DFT results

With PBEsol, we obtain for a sheet of Hf2Zr2Se5S3 a theoretical electronic band gap of 0.5 eV.